Calculated properties

Calculations on CdAu3 (I4/mmm, no. 139) (+2% uniaxial strain along [110]) with HSE06 yield a density of states within about 0.2 eV of the Fermi level of 0.245 states/eV per atom and a mean Fermi velocity of 15.66 10⁵ m/s.